optB88-vdW predicts that a nanosheet of Bi₂Sb₂SeSTe₄ [Cm, monoclinic] (2L) has a direction-averaged hole mass mh (harmonic mean) of 0.420 m_e.

r²SCAN gives Sn2W2S4Te3Se [P3m1] (remark: doubtful: it includes the strain energy of another functional's geometry) a formation enthalpy of -0.2 eV/atom.